formula, symmetry, case, functional, "avg. 1NN radial relaxation around the defect (+ outward, − inward) [Å]", displacement d_max of the most displaced host atom [Å]
BCo3Sn, "Pm-3m, No. 221", "neutral Sn vacancy defect (Vac_Sn), supercell of 35 atoms", r2SCAN, 0.057, 0.084
Pt11In5, P2/m, "neutral Pt vacancy (site 6 of 7), 32-atom cell", r2SCAN, -0.056, 0.354
N2OSnTi4, "P-6m2, No. 187", "neutral Ti vacancy defect (Vac_Ti) (6-fold site), supercell of 32 atoms", r2SCAN, 0.090, 0.152
ordered In0.2Al0.8N, "Imm2, No. 44", "neutral Al vacancy defect (Vac_Al) (site 1 of 2), supercell of 50 atoms", r2SCAN, 0.249, 0.259
AuGe2Zr, "P4/mmm, No. 123", "neutral Ge-on-Au antisite defect (Ge_Au), supercell of 32 atoms", r2SCAN, -0.006, 0.229
Si5C3, I-42m, "neutral C vacancy (site 2 of 2), 40-atom cell", r2SCAN, 0.035, 0.370
Co3Pt, I4/mmm, "neutral Co vacancy (site 3 of 3), 32-atom cell", r2SCAN, -0.013, 0.045
Ga3BN2P2, P3m1, "neutral N vacancy (next to 4 Ga), 32-atom cell", r2SCAN, -0.148, 0.676
ordered HfS0.75Se0.75Te0.5, "P3m1, No. 156", "neutral Hf vacancy defect (Vac_Hf) (site 1 of 4), supercell of 36 atoms", r²SCAN+D3(BJ), -0.079, 0.123
CrIr6Ti, "P4/mmm, No. 123", "neutral Ti vacancy defect (Vac_Ti), supercell of 32 atoms", r2SCAN, -0.028, 0.044
PbSSeSn, "P21/m, No. 11", "neutral S-on-Pb antisite defect (S_Pb), supercell of 32 atoms", r2SCAN, 0.105, 0.515
ordered PbS0.4Se0.2Te0.4, "C2/m, No. 12", "neutral Te vacancy defect (Vac_Te), supercell of 30 atoms", HSE06, -0.105, 0.373
AlFe6Ge, "P-6m2, No. 187", "neutral Al-on-Fe antisite defect (Al_Fe) (site 2 of 2), supercell of 24 atoms", r2SCAN, 0.021, 0.076
ordered GaAs0.25Sb0.75, "Cm, No. 8", "neutral Ga vacancy defect (Vac_Ga) (site 4 of 6), supercell of 32 atoms", r2SCAN, -0.245, 0.340
portlandite (CaH2O2), -, "neutral H vacancy defect (Vac_H), supercell of 45 atoms", r²SCAN+D3(BJ), 0.020, 0.200
MoTaTiW, "F-43m, No. 216", "neutral Mo vacancy defect (Vac_Mo), supercell of 32 atoms", r2SCAN, -0.053, 0.065